{"formula": "uncovered (110) face of molybdenum", "case": "band of the antisymmetric deformation of CH3 bonded to N (2 modes per cell) at the reacting site after the step NMe2* → MeN=CH2* + H* (earlier: NMe2 is adsorbed alone), 1.1 nm² cell", "xc": "r2SCAN+rVV10", "remark": "not checked against measurements; the product may have lower forms", "IR intensity per cell from the dynamic dipole normal to the surface [km/mol]": 1.4}
{"formula": "Al1 As8 Ga7", "sg": "F-43m, no. 216", "case": "Ta substitutional on Ga (Ta_Ga), an ordered alloy, on the 4a site with 4 As neighbours at a mean 2.46 Å", "xc": "HSE06", "remark": "a charge may not be stable", "upper limit of the stable charge-state range [e]": 2}
{"formula": "Si on Al's site near the interface of Al2O3 on Si(001)", "case": "2.5 Å into the amorphous Al2O3 from interface 2, the lower (001) face of Si against Al2O3, at a site bonded to 4 O", "xc": "TASK", "remark": "one site in one model; shallow levels aren't counted; includes a wider rearrangement of the stack", "stable charge state throughout the Si band gap [e]": 1}
{"formula": "short-circuited Pt(111)/Hf0.5Zr0.5O2(111)/Pt(111) capacitor with the film in the ferroelectric Pca2_1 phase", "case": "6 cation planes thick, ordered alloy, fcc Pt strained to fit the film, abrupt single-domain model, polarization counted from cubic fluorite, with 1/2 O added for each outermost cation at its top interface, polarized toward the top interface, at the interface that the polarization points away from", "xc": "r2SCAN+rVV10", "remark": "not checked against measurements; an electrode reconstructed; the film became distorted at an interface", "density of atomic contacts across the interface between film-side Zr and electrode-side Pt [per nm²]": 8.8, "closest Zr(film)···Pt(electrode) contact [Å]": 3.17, "mean contact distance d(Zr_film–Pt_electrode) [Å]": 3.38}
{"formula": "monoclinic zirconia", "sg": "P2_1/c, no. 14", "case": "Hg substitutional on Zr (Hg_Zr), charge -1, spin 1/2, about C1 symmetry, nucleus: O with 2 Zr at 2.08 to 2.11 Å and 1 Hg at 2.20 Å, with the most spin", "xc": "DD-PBE0 on HSE06 geometries", "remark": "this charge is never the stable one", "¹⁷O isotropic hyperfine coupling constant [MHz]": -46.7, "axial component of the ¹⁷O hyperfine tensor, (A∥ − A_iso)/2 [MHz]": -59.3, "¹⁷O nuclear quadrupole coupling e²Qq/h [MHz]": -7.94, "net spin within the atom's Voronoi cell [electrons]": 0.365}
{"formula": "a regular O atom (as a self-trapping site) near the interface of amorphous HfO2 on amorphous SiO2", "case": "0.6 Å into the amorphous HfO2 from interface 2, at a site bonded to 1 Hf + 1 Si", "xc": "TASK", "remark": "one site in one model; shallow levels aren't counted", "equilibrium charge state over the entire bandgap of amorphous HfO2 [e]": 0.00}
{"formula": "reaction H2* → 2 H* on N(CH3)2-precovered (3.0 nm⁻²), Al/Rh-terminated RhAl(110)", "case": "1.01 nm² cell", "xc": "r2SCAN+rVV10//rev-vdW-DF2", "remark": "the same calculation in rev-vdW-DF2 missed its lab check on clean surfaces' barriers; the top lies below the separated reactants or products", "reverse activation energy relative to the separately adsorbed products [eV]": 0.71, "transition-state level on the energy profile, with the gas-phase reactant as zero [eV]": -0.50, "transition-state energy relative to that on the clean surface, both referenced to the gas phase [eV]": 0.22}
{"formula": "amorphous Si3N4 (F: 4.3 nm⁻², NH: 4.3 nm⁻²)", "case": "C atom (bonded to 2 C and N) of intact adsorbed aniline, coverage 0.86 per nm²", "xc": "r2SCAN on r2SCAN+rVV10 geometries", "remark": "one small patch, and a learned potential made the glass; the surface is metastable, as it has a lower form", "ground-state Bader charge of C [e]": 0.24, "Bader charge on core-ionised C, counting the hole's positive charge [e]": -0.87, "Bader electrons gained by the adsorbate upon core-hole creation (overestimates the charge transfer)": 0.12}
{"formula": "Si(100)-(2×1), with one F on each dimer atom", "case": "etch step (*Si)SiF3 + Br(g) → *Si• + SiBrF3(g) (Br• breaking the last Si-Si back bond; once the site has reacted with 2 F2), 1.18 nm² cell", "xc": "RPBE//r2SCAN+rVV10", "remark": "not checked against measurements; without the halogen atom's spin-orbit coupling", "ΔE_ads before reaction (negative if bound) [eV]": 0.06, "ΔE_rxn (separated reactants → separated products) [eV]": -2.49}
{"formula": "HfH(NH)Cl(a) → Hf(NH)Cl(a) + H(a) on HfN(100)-Hf/N", "xc": "harmonic transition-state theory on optB88-vdW//rev-vdW-DF2", "remark": "the same calculation in rev-vdW-DF2 missed its lab check on barriers", "log10 of the forward rate coefficient in s⁻¹ at 200 °C": 4.4, "log10 of the forward rate coefficient in s⁻¹ at 300 °C": 6.0, "log10 of the forward rate coefficient in s⁻¹ at 400 °C": 7.1, "log10 of the site-normalized backward rate constant in s⁻¹ at unit coverages, 300 °C": 8.9}
{"formula": "uncovered (111) face of iridium", "case": "band of the bend of CH bonded to two C and Pt (the 4th highest in wavenumber of 4 such; one mode per cell) at the reacting site after the step Pt(MeCp)Me3 → C9H15Pt* + H* (Pt(MeCp)Me3 dissociates at a C-H bond of the ring's methyl), 1.0 nm² cell", "xc": "r2SCAN+rVV10", "remark": "such values missed their lab check in r2SCAN+rVV10; the product may have lower forms", "harmonic vibrational frequency [cm⁻¹]": 817, "ν̃_harm with H replaced by ²H [cm⁻¹]": 619}
{"formula": "Cd1 Mg3 Te4", "sg": "P-43m, no. 215", "case": "Bi substitutional on Mg (Bi_Mg), an ordered alloy, with the pure elements as reservoirs", "xc": "HSE06", "remark": "not checked against measurements", "formation energy for E_F in the middle of the band gap [eV]": 2.67, "most stable charge state with the Fermi level at midgap [e]": 1, "formation energy in the +1 charge state with the Fermi level at the valence band maximum [eV]": 1.29, "formation energy in the 0 charge state with the Fermi level at the valence band maximum [eV]": 3.17, "formation energy in the -1 charge state with the Fermi level at the valence band maximum [eV]": 5.47}
{"formula": "B-niobium pentoxide", "case": "Ba substitutional on Nb (Ba_Nb)", "xc": "HSE06", "remark": "the host's gap is unsure", "trap level E_t − E_v (3+/1+) [eV]": 1.27, "trap depth E_c − E_t (3+/1+) [eV]": 2.81, "trap level E_t − E_v (1+/0) [eV]": 1.46, "trap depth E_c − E_t (1+/0) [eV]": 2.62, "trap level E_t − E_v (0/1−) [eV]": 1.78, "trap depth E_c − E_t (0/1−) [eV]": 2.30}
{"formula": "tungsten", "sg": "Im-3m, no. 229", "case": "Al_W-O_i pair, 108-site supercell, 4.78 Å apart, sharing 1 host neighbour, O beside 4 W", "xc": "RPBE on rescaled r2SCAN geometries", "remark": "not checked against measurements; the interaction reaches far, so further shells and periodic images may matter", "binding energy E_b (positive values indicate an attractive interaction) [eV]": 0.192}
{"formula": "metathesis reaction SiH2I2 + In(CH3)3 → SiHI2CH3 + InH(CH3)2 in the gas phase", "xc": "ωB97X-D3(BJ)", "ΔS‡ for the singlet path at 298 K and a pressure of 1 bar, referenced to separated reactants [J/(mol K)]": -199.2, "ΔZPE‡, singlet, vs. separated reactants [kJ/mol]": 9.1}
{"formula": "Ru/o-HfO2/Ru stack in short circuit ((111)-oriented Pca2_1 film, (0001)-oriented metal)", "case": "6 cation planes thick, hcp Ru strained to fit the film, abrupt single-domain model, polarization counted from cubic fluorite, polarized from bottom to top, with one O vacancy just above cation plane 4 from the bottom (by its place in the cubic fluorite), on a site that is fourfold in the bulk, one per 45 Å², neutral cell, planes counted from the interface that the polarization points away from", "xc": "r2SCAN+rVV10", "remark": "not checked against measurements", "mean Bader charge per cation in cation plane 1 [e]": 2.57, "mean Bader charge per cation in cation plane 2 [e]": 2.66, "mean Bader charge per cation in cation plane 3 [e]": 2.66, "mean Bader charge per cation in cation plane 4 [e]": 2.43, "mean Bader charge per cation in cation plane 5 [e]": 2.60, "mean Bader charge per cation in cation plane 6 [e]": 2.51}